With DFT (LDA), we obtain for K3HF2 [P-3m1] a VRH shear modulus G of 17.78 GPa, a VRH Young's modulus of 45.08 GPa, a C11 of 55.26 GPa, a C12 of 18.07 GPa and a C13 of 23.96 GPa. Calculations on rhombohedral Au1 H1 Rb2 [R-3m] with DFT-r2SCAN yield a reciprocal of the direction-averaged inverse hole effective mass of 0.807 mₑ. With DFT-PBEsol, we obtain for trigonal N4 V3 W1 [P3m1] a C33 of 529.9 GPa, a C44 of 36.40 GPa, a polycrystalline Poisson's ratio ν (Hill average) of 0.393, a longitudinal sound velocity vl (polycrystalline) of 6.781 km s⁻¹, a transverse acoustic velocity vT in polycrystalline form of 2.844 km s⁻¹ and a Debye temperature ΘD from the average sound velocity of 434.3 K. Calculations on rutile ruthenium dioxide (-2.25% equibiaxial strain in (001), other strain components zero) with DFT-PBEsol (remark: without LO-TO splitting) yield a highest optical phonon frequency at Γ of 788 cm^-1. In experiments on unstrained RuO2 (rutile, P42/mnm), the highest zone-centre phonon is 715 cm⁻¹ (B2g, highest of Raman-active modes only, Raman scattering). Calculations on rhombohedral Os3 Ru1 Se8 [R-3] with DFT-PBEsol yield a mean atomic volume of 17.4 Å3/atom. With DFT (LDA), we obtain for monoclinic Nb2 O8 Pb1 Sr1 [C2/m] (remark: doubtful) a reciprocal of the direction-averaged inverse hole effective mass of 2.674 mₑ. Calculations on hexagonal Cu1 Sc1 Sn1 [P63mc] with HISS yield a mean atomic volume of 19.1 Å3/atom. With DFT-HSE06, we obtain for cubic aluminum nitride (AlN) [F-43m] (uniaxial [111] strain of +0.75%) a calculated VBM–CBM gap of 4.60 eV. Measurements on unstrained AlN (zincblende, F-43m) find a band gap of 5.34 eV. With MS0, we obtain for Cu2AgSbTe4 [C2/m] an E_f of -0.01 eV/atom. With DFT-r2SCAN, we obtain for trigonal C6 Si3 Ta1 Ti2 [P3m1] a lattice parameter along the a axis of 3.197 Å, a c-axis length of 16.10 Å, a volumetric mass density of 5.047 g cm⁻³ and a mean nearest-neighbour (NN) spacing of 1.950 Å. With DFT-HSE06, we obtain for tetragonal Al1 Ga1 In2 S4 [I-42m] a bulk modulus of 37 GPa. With WC, we obtain for rhombohedral Ag2 Bi1 Cl6 Tl1 [R3] a calculated smallest valence-to-conduction band gap at the same k-point of 2.427 eV.